Within r²SCAN+rVV10, Ba2GeS4 [P2_1/m] is found to have a mean Bader charge (Ba) of 1.52 e, a mean Bader charge (Ge) of 1.39 e and a mean Bader charge (S) of -1.11 e. La6Sn3N2 [I4/mmm] was studied in r²SCAN, where its nearest neighbours (La–N) equals 2.34 Å and its nearest neighbours (La–Sn) equals 3.36 Å.